PBEsol on r2SCAN+rVV10 geometries run on perovskite BaSnO3, (001) film at -2% biaxial strain, space group I4/mcm, pseudocubic axes a ≤ b (remark: not checked against measurements) finished: mean Born effective charge of O along a = -2.39 e, mean Born effective charge of O along b = -2.39 e, mean Born effective charge of O along c = -2.42 e
rev-vdW-DF2//r2SCAN+rVV10 run on pristine TiN(100), MoO2Cl2 adsorbed on a full inhibitor layer of HCOOH (bound by HCOOH → CHO2* + ½ H2; 5.6 per nm²), in-plane cell area 1.78 nm² (remark: not checked against measurements) finished: molecular adsorption energy (negative if bound) = -0.46 eV
DFT-r2SCAN run on monoclinic ZrO2 (P21/c), Si on Zr's site next to a vacancy of O, in its lowest form at each charge (remark: its two charges lie on unlike sites or axes; not checked against measurements) finished: transition level above valence band (+2/0) = 3.32 eV, pressure coefficient of the transition level's height above the valence band (+2/0) = 16 meV/GPa, pressure coefficient of the transition level's depth below the conduction band (+2/0) = -15 meV/GPa
DFT-HSE06 run on substitutional N at the O site in an amorphous Ta₂O₅ stack between TiN(001) electrodes with 5.2 extra O/nm², within the amorphous Ta₂O₅ layer, d = 9.9 Å from the electrode's outermost plane, interface 1, 2 Ta neighbours, 8.6×10¹³ cm^-2 (remark: one site in one model; not checked against measurements) finished: formation energy at the electrode's Fermi level (against N2 molecules and O2 molecules) = 3.95 eV